Simulation summary

With DFT (r2SCAN), we obtain for GdKTe₂O₈ (space group Cmcm) a volume per atom of 13.4 Å^3/atom. With DFT (r2SCAN), we obtain for La2PdPt3Ge4 (space group P-4m2) a DOS at the Fermi level of 0.51 per eV per atom. Calculations on PaCr₂CuO₈ (space group I4̄m2) with r2SCAN+U shifted to the HSE06 gap yield a calculated absorption threshold measured from the band-gap energy of 0.03 eV, an optical absorption edge at 10 μm⁻¹ (direct transitions only) of 1.94 eV, an optical absorption coefficient for vertical transitions at a wavelength of 589 nm of 25 per μm and an ideal PCE at 0.5 μm absorber thickness (direct transitions only) of 29.0 %. Calculations on WNb₃Se₈ (space group Cm) with r2SCAN+rVV10 yield a magnetic moment per atom of 0.00 μB/atom. Calculations on TiPd5Pt6 (space group Immm) with DFT (r2SCAN) yield an unscreened free-carrier plasma energy ħω_p of 4.15 eV, a lowest principal unscreened plasma frequency of 3.98 eV, a plasmonic figure of merit −ε′/ε″ at 633 nm of 0.61, a fraction of incident sunlight absorbed by an opaque specimen of 26 %, a visible light transmittance of a 10 nm film of 15 % and a spectral extent of optical hyperbolicity of 0.00 eV. With hybrid DFT (HSE06), we obtain for C₁₁H₁₂N₂S (space group P1̄) a calculated smallest valence-to-conduction band separation at the same k-point of 4.39 eV and a calculated E_g (with SOC) of 4.34 eV. With DFT (r2SCAN), we obtain for NaCl-type NdS an average Bader charge of Nd of 1.61 e and an average Bader charge of S of -1.61 e. With DFT (r2SCAN), we obtain for IrNiZrSc (space group F4̄3m) an elastic stiffness constant C11 of 201 GPa, an elastic stiffness constant C12 of 137 GPa and an elastic stiffness constant C44 of 64.3 GPa. Calculations on PdKF₆ (space group R3̄m) with DFT (r2SCAN) yield a palladium 4d density of states at the Fermi energy per eV per palladium atom of 1.35 and a fluorine 2p density of states at the Fermi energy per eV per fluorine atom of 0.40. With r2SCAN+U, we obtain for VTi₂Na₃O₆ (space group P1̄) a 3d orbital population per Ti atom (occupied states) of 2.1, a band center ε_3d − E_VBM of occupied Ti states of -4.50 eV, a 3d orbital population per V atom (occupied states) of 3.5, a band center ε_3d − E_VBM of occupied V states of -1.59 eV, a 2p orbital population per O atom (occupied states) of 5.1 and a band center ε_2p − E_VBM of occupied O states of -4.96 eV. With DFT (r2SCAN), we obtain for Pt₅Ni₂Co₂ (space group C2/m) a modulus of the nickel nuclear quadrupole coupling e²Qq/h of 8.78 MHz and a position of the highest-frequency peak in the nickel NQR spectrum of 4.52 MHz. With DFT (r2SCAN), we obtain for InAg₅F₈ (space group C2/m) an E(VB) − E(VB−1) of 0.01 eV. Calculations on La8Co3 (space group R-3) with DFT (r2SCAN) yield a lanthanum 5d density of states at the Fermi energy per eV per lanthanum atom of 0.85, a lanthanum 4f density of states at the Fermi energy per eV per lanthanum atom of 0.086 and a cobalt 3d density of states at the Fermi energy per eV per cobalt atom of 0.42. Calculations on In₂BaAs₂ (space group R3̄m) with r2SCAN+rVV10 yield an average Bader volume of Ba of 27.4 Å3, an average Bader volume of In of 27.1 Å3 and an average Bader volume of As of 33.8 Å3. With DFT (r2SCAN), we obtain for Fe₂Y₃Si₄ (space group C2/m) an average Bader charge of Y of 1.62 e, an average Bader charge of Fe of -0.37 e and an average Bader charge of Si of -1.03 e. With DFT (r2SCAN), we obtain for Pb₂SrCs₃F₉ (space group P3̄m1) an E_form of -3.02 eV per atom. With DFT (r2SCAN), we obtain for ZrPtCuZn (space group F-43m) a zirconium 4d density of states at the Fermi energy per eV per zirconium atom of 1.33, a platinum 5d density of states at the Fermi energy per eV per platinum atom of 0.25, a copper 3d density of states at the Fermi energy per eV per copper atom of 0.22 and a zinc 3d density of states at the Fermi energy per eV per zinc atom of 0.010. Calculations on Ca3IrN3 (space group P63/m) with DFT (r2SCAN) yield a volume per atom of 16.3 Å^3/atom. With DFT (r2SCAN), we obtain for Ti8Ni3Ru (space group P4/mmm) an interband contribution to ε_2 at 0.5 eV of 64, an interband contribution to ε_2 at 0.75 eV of 52, an interband contribution to ε_2 at 1 eV of 37, an interband contribution to ε_2 at 1.25 eV of 36, an interband contribution to ε_2 at 1.5 eV of 31 and an interband contribution to ε_2 at 2 eV of 25. Calculations on SnIn₇Ba₂ (space group P4̄m2) with DFT (r2SCAN) yield a reflectivity at 450 nm of 64 %, a reflectivity at 550 nm of 59 %, a reflectivity at 633 nm of 59 % and a reflectivity at 650 nm of 59 %. With DFT (r2SCAN), we obtain for monoclinic EuO₂H a nearest-neighbour O–H distance of 0.96 Å and a nearest-neighbour Eu–O distance of 2.32 Å. Calculations on BiInCoLa₄ (space group Cmcm) with DFT (r2SCAN) yield an electronic density of states N(E_F) with SO coupling of 0.65 per eV per atom. With DFT (r2SCAN), we obtain for Pd₄SrF₁₂ (space group Im3̄) a main component V_zz of the EFG tensor at Sr of 3.01 ×10²¹ V/m², a strontium electric field gradient (EFG) asymmetry parameter of 0.95, a modulus of the strontium nuclear quadrupole coupling e²Qq/h of 22.2 MHz, a position of the highest-frequency peak in the strontium NQR spectrum of 3.41 MHz, a main component V_zz of the EFG tensor at F of 20.8 ×10²¹ V/m² and a fluorine electric field gradient (EFG) asymmetry parameter of 0.13. Calculations on AgTl₃Cs₂F₁₂ (space group R3̄m) with DFT (r2SCAN) yield an average Bader charge of Cs of 0.95 e, an average Bader charge of Tl of 1.93 e, an average Bader charge of Ag of 0.81 e and an average Bader charge of F of -0.71 e. With DFT (r2SCAN), we obtain for Sn₅Co₆Y₃ (space group Immm) an yttrium 4d density of states at the Fermi energy per eV per yttrium atom of 0.55, a cobalt 3d density of states at the Fermi energy per eV per cobalt atom of 0.85, a tin 5s density of states at the Fermi energy per eV per tin atom of 0.029 and a tin 5p density of states at the Fermi energy per eV per tin atom of 0.30. With DFT (r2SCAN), we obtain for Sc₃Se₂ (space group Pnma) (remark: metallic, and in good metals electrons carry most of the heat) a bulk modulus divided by modulus of rigidity of 1.52, a longitudinal wave speed c_L of 5.87 km/s, a transverse acoustic velocity of 3.48 km/s, a mean acoustic wave velocity of 3.85 km/s, a T_D of 422 K and a minimum lattice thermal conductivity κ_min of 0.97 W/m·K. With DFT (r2SCAN), we obtain for Cr₂W₃VB₄ (space group Amm2) a modulus of the chromium nuclear quadrupole coupling e²Qq/h of 2.02 MHz and a position of the highest-frequency peak in the chromium NQR spectrum of 1.06 MHz. Calculations on C7H3Cl2N (space group C2/m) with r2SCAN+rVV10 yield an effective mass of electrons of 5.30 m₀. With DFT (r2SCAN), we obtain for InZn₅Ag₇ (space group Imm2) a silver 4d density of states at the Fermi energy per eV per silver atom of 0.038, a zinc 3d density of states at the Fermi energy per eV per zinc atom of 0.005, an indium 5s density of states at the Fermi energy per eV per indium atom of 0.087 and an indium 5p density of states at the Fermi energy per eV per indium atom of 0.58. Calculations on NiSrRb₂F₆ (space group Fm3̄m) with r2SCAN+U yield a calculated smallest valence-to-conduction band separation at the same k-point of 5.62 eV. With DFT (r2SCAN), we obtain for SnAl₂Zn₂ (space group I4/mmm) a real part of the dielectric constant at a wavelength of 633 nm of -38 and an imaginary permittivity ε″ at 633 nm of 39. With DFT (r2SCAN), we obtain for TiPt5Si (space group P4/mmm) an interband contribution to ε_2 at 0.5 eV of 10, an interband contribution to ε_2 at 0.75 eV of 15, an interband contribution to ε_2 at 1 eV of 21, an interband contribution to ε_2 at 1.25 eV of 29, an interband contribution to ε_2 at 1.5 eV of 39 and an interband contribution to ε_2 at 2 eV of 33.